DFT results

rev-vdW-DF2//r²SCAN+rVV10 run on amorphous SiO2 with 1.4 free OH per nm², ligand transfer O* + SF4 → O-SF3* + F*, which hands F to a top Si atom (originally bonded to 4 O), 1.45 nm² cell (remark: not checked against measurements; one patch of a glass that a learned potential made; other bonds change too; the site is in a strained three-membered ring; the surface is metastable, as it has a lower form) finished: reverse barrier = 1.66 eV
HSE06-D3(BJ)//r²SCAN+rVV10 run on H-terminated Si(110) (except at the reaction site), reaction SiH2CH3* + H* → SiH2* + CH4(g) (elimination from an adsorbed fragment; the group's CH3 leaves with the other site's H) at two bonded surface atoms (Si-SiH2CH3 and Si-H), slab area 1.25 nm² per cell (remark: not checked against measurements; the path's product lies well above the lowest) finished: reverse barrier (from the adsorbed products) = 0.59 eV